* Ga5PAs4(11-20) slab in R3m, 4.0 Å thick layer: LAK electron affinity 3.6 eV